DFT results

compound & system & functional & remark & Zn 1s BE shift (initial state only) vs. mean Zn BE of the defect-free film [eV] & initial-state Zn 1s core-level binding energy shift relative to the same atom in the defect-free structure [eV] \\
\hline
amorphous gallium zinc oxide with an atomic Ga:Zn ratio of 1:5 & Zn atom (bonded to 4 O; 3.34 Å from the defect) at interstitial H (charge +1; as a hydroxyl; nearest metals Zn at 2.5 Å, Zn at 2.6 Å, Zn at 2.6 Å, Zn at 2.7 Å and Zn at 2.7 Å) & DFT-r2SCAN & not checked against measurements; a learned potential made the glass; includes a lasting rearrangement of the glass; without the cell's charged background, about 0.2 eV higher per unit of positive charge; with the core hole its sign may differ & -0.42 & -0.05 \\
amorphous indium zinc oxide with an atomic In:Zn ratio of 1:2 & Zn atom (bonded to 4 O; 3.23 Å from the defect) at an O vacancy with one H 2.9 Å away (charge -1; as H on metal; the missing O was bonded to 4 Zn; the metals nearest to the vacant site are Zn at 1.5 Å, Zn at 1.6 Å, Zn at 1.8 Å, Zn at 2.3 Å and Zn at 3.2 Å) & DFT-r2SCAN & not checked against measurements; a learned potential made the glass; it may ionize in a larger cell; metals trap two of the electrons, and in HSE06 such forms are almost never as stable as charge +1; without the cell's charged background, about 0.2 eV higher per unit of positive charge; with the core hole its sign may differ & 0.19 & -0.04 \\
amorphous indium gallium zinc oxide with an atomic ratio of In:Ga:Zn = 1:4:1 & Zn atom (bonded to 4 O; 2.31 Å from the defect) at interstitial H (charge +1; as a hydroxyl; nearest metals Ga at 2.3 Å, Zn at 2.3 Å, Ga at 2.4 Å, Ga at 2.5 Å and In at 2.8 Å) & DFT-r2SCAN & not checked against measurements; a learned potential made the glass; without the cell's charged background, about 0.2 eV higher per unit of positive charge; with the core hole its sign may differ & -0.03 & 0.48 \\
amorphous indium gallium zinc oxide with an atomic ratio of In:Ga:Zn = 1:3:6 & Zn atom (with a share of the trapped electrons; neighbours O at 1.92, 1.92 and 2.33 Å; nearest metal Zn at 2.45 Å; 4.58 Å from the defect) at interstitial H (charge -1; as a hydroxyl; nearest metals Zn at 2.4 Å, Ga at 2.4 Å, Zn at 2.5 Å, Zn at 2.6 Å and Ga at 2.6 Å) & DFT-r2SCAN & not checked against measurements; a learned potential made the glass; metals trap two of the electrons, and in HSE06 such forms are almost never as stable as charge +1; includes a lasting rearrangement of the glass; without the cell's charged background, about 0.2 eV higher per unit of positive charge; with the core hole its sign may differ & 0.75 & 0.75 \\